Computed values

PBEsol predicts that CuKH2O2 (Pm, monoclinic) has a mean distance from the Cu site to its 9 nearest neighbours of 2.252 Å.